DFT results

Ba₂NiGe₂ (P1̄, no. 2); r²SCAN; crystal density 5.64 g/cm^3; formation energy with respect to competing phases 69 meV atom⁻¹; cohesive energy (E_coh) 3.84 eV/atom; D(E_F) 0.32 per eV per atom
Yb2PaN3 (C2/m); r²SCAN; crystal density 11.72 g/cm^3; formation energy with respect to competing phases -96 meV atom⁻¹; cohesive energy (E_coh) 5.93 eV/atom
triclinic BiNbO₄; r²SCAN; crystal density 7.36 g/cm^3; formation energy with respect to competing phases 7 meV atom⁻¹; cohesive energy (E_coh) 5.62 eV/atom; vs experimental value: BiNbO4 (phase not stated): density 7.297 g/cm³ (from XRD lattice parameters)
Cd2Sn2Sb3P (C2); r²SCAN+rVV10; crystal density 5.60 g/cm^3; formation energy with respect to competing phases 17 meV atom⁻¹; cohesive energy (E_coh) 2.75 eV/atom
Nb2O5 (C2); r²SCAN; crystal density 4.50 g/cm^3; cohesive energy (E_coh) 6.70 eV/atom; vs experimental value: Nb2O5 (phase not stated): density 4.6 g/cm³ (given as specific gravity), cohesive energy 6.79 eV per atom
TiTaPd₆ (P6₃/mmc, no. 194); r²SCAN; crystal density 12.00 g/cm^3; formation energy with respect to competing phases 22 meV atom⁻¹; cohesive energy (E_coh) 5.20 eV/atom; D(E_F) 0.36 per eV per atom
Ti3Fe3AlSb3 (Imm2); r²SCAN; crystal density 7.31 g/cm^3; formation energy with respect to competing phases 182 meV atom⁻¹; cohesive energy (E_coh) 4.16 eV/atom
Mg₄Al₆O₁₃ (I4̄3m, no. 217); r²SCAN; crystal density 2.71 g/cm^3; formation energy with respect to competing phases 116 meV atom⁻¹; cohesive energy (E_coh) 5.95 eV/atom
Th₂SiC (P6₃/mmc, no. 194); r²SCAN; crystal density 9.00 g/cm^3; formation energy with respect to competing phases 224 meV atom⁻¹; cohesive energy (E_coh) 6.40 eV/atom; D(E_F) 0.78 per eV per atom
Rh₂ZnTe (Fm3̄m, no. 225); r²SCAN; crystal density 10.63 g/cm^3; formation energy with respect to competing phases 285 meV atom⁻¹; cohesive energy (E_coh) 3.79 eV/atom; D(E_F) 0.90 per eV per atom
CuHgPS₄ (Pna2₁, no. 33); r²SCAN; crystal density 4.70 g/cm^3; formation energy with respect to competing phases 30 meV atom⁻¹; cohesive energy (E_coh) 3.06 eV/atom
LaRu₂Si₂ (I4/mmm, no. 139); r²SCAN; crystal density 7.38 g/cm^3; formation energy with respect to competing phases -106 meV atom⁻¹; cohesive energy (E_coh) 6.12 eV/atom; D(E_F) 0.37 per eV per atom